DFT results

HfSnS4 [P3m1], +3% [1-100] uniaxial strain by HSE06+D3 -> volume 23.6 Å³/atom